Crystal & Space group & System & Method & Remark & Result \\
\hline
Mo(N(CH3)2)4(NH) adsorbed on Mo/N-terminated β-Mo2N(001) & - & - & rev-vdW-DF2 & - & shortest bond from adsorbate Mo to surface Mo 2.92 Å; nearest surface Mo distance from adsorbate N 2.01 Å; nearest surface Mo distance from adsorbate H 2.17 Å; longest intra-adsorbate Mo-N bond length 2.48 Å; longest intra-adsorbate C-N bond length 1.47 Å \\
Ag & Fm$\bar{3}$m, No. 225 & lithium on a silver site at a coherent twin boundary (CTB) on (111) & RPBE on r2SCAN geometries & not checked against measurements & E$_{seg}$ at the site nearest the fault plane, negative for binding -0.004 eV \\
reaction Hf(N(CH3)2)(Cp)* → Hf(Cp)* + N(CH3)2* on Si-terminated HfSi(210) (axes b < c < a) & - & - & RPBE//rev-vdW-DF2 & - & E$_{TS}$ − E$_{IS}$, with the adsorbed reactant as initial state 1.42 eV \\
Br-doped ZnO (P63mc, 2.78% of O sites substituted, 1.2×10²¹ cm⁻³) & - & neutral dopants on a regular lattice, r2SCAN cell of the dopant-free crystal, SOC off & DFT-r2SCAN & the same calculation in HSE06 missed its lab check & Fermi level position above the VBM 2.452 eV; doping-induced increase in optical bandgap 1.357 eV; optical effective mass of electrons m*$_{opt}$ 0.469 m_e; unscreened plasma frequency 1.86 eV \\
phosphorus-doped oxide (PSG) with 1 P per 8 Si (Si$_{32}$P$_4$O$_{74}$ cell) & - & one Cl2 molecule, at rest in the deepest energy well of a single cell, centered 2.92 Å from the closest atom of the undisturbed matrix, with a closest contact of 2.89 Å between Cl and O & r2SCAN+rVV10 & the glass is a bond-switching model & highest harmonic vibrational wavenumber of the guest in the rigid glass 550 cm⁻¹; 2nd highest harmonic eigenfrequency of the guest with the glass immobilised 160 cm⁻¹; 3rd highest harmonic frequency of the guest (host atoms fixed) 100 cm⁻¹; 4th highest harmonic vibrational wavenumber of the guest in the rigid glass 90 cm⁻¹; 5th highest harmonic vibrational wavenumber of the guest in the rigid glass 60 cm⁻¹; 6th highest harmonic vibrational wavenumber of the guest in the rigid glass 60 cm⁻¹ \\
gas-phase ion-pair formation e⁻ + WF5(NEt2) → WF4(NEt2)⁺ + F⁻ + e⁻ & - & - & r2SCAN-D4//ωB97X-D3(BJ) & not checked against measurements & minimum energy thermochemically required for the reaction at 0 K 8.79 eV \\
bcc Mo(110) / fluorite PtAl2(110) junction & - & stacking from bottom to top, 14:4 coincidence cell, strain ≤ 2.5%, close-packed rows rotated by 14° from one crystal to the next & DFT-r2SCAN & an idealized interface & net Bader charge per unit area of the lower Mo -1.0 e/nm²; areal net Bader charge of the upper PtAl$_2$ 1.0 e/nm² \\
krypton–rhodium neutral-atom pair in isolation & - & energies in the center-of-mass system, collision at zero impact parameter, lowest state found & scalar-relativistic Hartree-Fock & not checked against measurements & distance of closest approach r$_0$ at E = 1 eV 2.442 Å; distance of closest approach r$_0$ at E = 3 eV 2.094 Å; distance of closest approach r$_0$ at E = 10 eV 1.730 Å; distance of closest approach r$_0$ at E = 30 eV 1.441 Å; distance of closest approach r$_0$ at E = 100 eV 1.146 Å; distance of closest approach r$_0$ at E = 300 eV 0.906 Å \\
amorphous HfO$_2$ with 6.7×10¹⁴ OH/cm² & - & reaction O-[C6H11]* + HfCp(NMe2)3 → O-Hf(C5H5)(NMe2)2* + [C6H11]NMe2 (HfCp(NMe2)3 = (cyclopentadienyl)tris(dimethylamido)hafnium) at a full inhibitor layer of 3-hexyne (bound by hexyne + H* → C6H11*; 2.5 per nm²), supercell area of 1.19 nm² & HSE06-D3(BJ)//r2SCAN+rVV10 & not checked against measurements; one patch of a glass that a learned potential made & reaction energy from the separated reactants to the adsorbed products -0.70 eV \\
wurtzite ZnO with Mg on 33.3% of the cation sites & - & (0001) film at +3% biaxial strain, one quasi-random Zn32Mg16O48 cell & DFT-PBEsol & not checked against measurements & open-circuit LA velocity along c, v$_L$^D 5.96 km/s \\
Heusler CuAuZn$_2$ & Fm$\bar{3}$m, No. 225 & after r2SCAN structural relaxation & DFT-r2SCAN & the lattice has imaginary phonons at 295 K in one or more functionals & average carrier speed at the Fermi level 14.5 ×10⁵ m/s \\
the gas-phase silylation TiI4 + SiH2Cl2 → Ti(SiHCl2)I3 + HI & - & - & transition-state theory with Eckart tunneling on PBE0-D3(BJ)//ωB97X-D3(BJ) & not checked against measurements & base-10 logarithm of the limiting high-pressure rate constant k$_∞$ in cm³ molecule⁻¹ s⁻¹ at 100 °C -37.9; base-10 logarithm of the limiting high-pressure rate constant k$_∞$ in cm³ molecule⁻¹ s⁻¹ at 200 °C -32.8; base-10 logarithm of the limiting high-pressure rate constant k$_∞$ in cm³ molecule⁻¹ s⁻¹ at 300 °C -29.4; base-10 logarithm of the limiting high-pressure rate constant k$_∞$ in cm³ molecule⁻¹ s⁻¹ at 400 °C -27.0 \\
cyclo-CCH(O)CH$_2$CH$_2$CHCH adsorbed on Ru(10$\bar{1}$1) & - & - & rev-vdW-DF2 & this method missed its lab check & formation energy (gas-phase references: H$_2$O, CH$_4$, H$_2$) 4.47 eV \\
N on O's site in amorphous In-Ga-Zn oxide (In:Ga:Zn = 3:2:1) & - & at an O site originally bonded to Ga at 1.84 Å, In at 2.08 Å, In at 2.11 Å, Fermi level at the conduction band minimum, against ½N2 and ½O2 & HSE06 (relaxed in HSE06) & a learned potential made the glass; not checked against measurements, and a related check on crystals missed; one site in one model & E^f (q = +1) 5.15 eV; E^f (q = 0) 4.61 eV; E^f (q = -1) 4.36 eV \\
gaseous MoO2I & - & name: iododioxomolybdenum & PBE0-D3(BJ)//ωB97X-D3(BJ) & not checked against measurements; probably a little low, as the bonds to iodine come out too short & vertical electron affinity 2.17 eV; vertical photodetachment energy of the anion 2.94 eV \\
the gas-phase dissociative ionization e⁻ + SiH2(CO) → SiH2⁺ + CO + 2 e⁻ & - & - & r2SCAN-D4//ωB97X-D3(BJ) & not checked against measurements & minimum energy thermochemically required for the reaction at 0 K 10.38 eV \\
polar orthorhombic (Pca21) Hf0.5Zr0.5O2 with Lu on 6.25% of the cation sites and compensating vacancies on 1.56% of the O sites & - & stress-free, one quasi-random Hf15Zr15Lu2O63 cell, uniform polarization reversal with oxygen crossing the cation planes, through Pbcm & r2SCAN+rVV10 & - & volume per cation site (TS) 32.97 Å3; calculated energy band gap (at the transition state) 3.70 eV \\
Zr5Sn3S & P63/mcm & r2SCAN structure & DFT-PBEsol & - & average carrier speed at the Fermi level 3.65 ×10⁵ m/s \\
SiMe3(OMe) adsorbed on α-cristobalite SiO2(101) with 4.9 single silanols per nm² & - & adsorbed as the whole molecule, 0.61 per square nanometre & CCSD(T)-corrected RPA+rSE//r2SCAN+rVV10 & not checked against measurements & adsorption energy, negative when adsorption is favourable -0.74 eV \\
amorphous Ga-Zn oxide (Ga:Zn = 5:1) & - & Zn atom (bonded to 4 O; to 5 O without the defect; 2.74 Å from the defect) at an O vacancy holding one H (charge -1; as H on metal; the missing O was bonded to 3 Ga; nearest metals Ga at 1.3 Å, Ga at 2.0 Å, Ga at 2.4 Å, Ga at 3.0 Å and Ga at 3.5 Å) & DFT-r2SCAN & such values missed their lab check; a learned potential made the glass; metals trap two of the electrons, and in HSE06 such forms are almost never as stable as charge +1 & ⁶⁷Zn NMR quadrupolar coupling parameter C_Q -24.7 MHz; EFG asymmetry parameter η 0.76 \\
amorphous InGaZnO$_4$ quenched at 270 K/ps & - & In atom (bonded to 4 O and 1 H; to 5 O without the defect; 2.19 Å from the defect) at an O vacancy holding two H (charge +2; as one H on metal and a hydroxyl; the missing O was bonded to 2 In, 1 Ga and 1 Zn; nearest metals Ga at 1.7 Å, Zn at 2.2 Å, In at 2.3 Å, In at 2.3 Å and In at 3.7 Å) & HSE06 on r2SCAN geometries & such values missed their lab check, which had only other elements; a learned potential made the glass; the sign means little, as η is near 1 & C_Q(¹¹⁵In) -107 MHz \\
amorphous In-Ga-Zn oxide (In:Ga:Zn = 1:3:2) & - & Zn atom (with a share of the trapped electrons; neighbours O at 1.97 and 2.02 Å; nearest metal In at 2.72 Å; 1.66 Å from the defect) at an O vacancy (charge 0; the missing O was bonded to 1 In, 1 Ga and 1 Zn; nearest metals Zn at 1.7 Å, In at 2.0 Å, Ga at 2.6 Å, Zn at 3.2 Å and Ga at 3.6 Å) & DFT-r2SCAN & a learned potential made the glass & n$_s$(defect) − n$_s$(no defect) within the same atom's sphere 0.09 \\
Cu(cyclo[CCHCHCHCH])(P(CH3)3) adsorbed on Al-terminated θ-CuAl2(001) & - & - & rev-vdW-DF2 & some starts fell apart, so it may be short-lived & longest C–C bond in the adsorbed species 1.49 Å \\
the reaction SiHOC(CH3)(CHC(CH3)(O))* → SiOC(CH3)(CHC(CH3)(O))* + H* on Rh(211) & - & - & harmonic transition-state theory on r2SCAN+rVV10//rev-vdW-DF2 & the same calculation in rev-vdW-DF2 missed its lab check on barriers; a bond is so stretched that an adsorbate may be little more than its pieces; the slab's lower magnetic state isn't used & log₁₀ of the forward rate constant k$_f$ (s⁻¹) at 200 °C 12.8; log₁₀ of the forward rate constant k$_f$ (s⁻¹) at 300 °C 12.8; log₁₀ of the forward rate constant k$_f$ (s⁻¹) at 400 °C 12.8 \\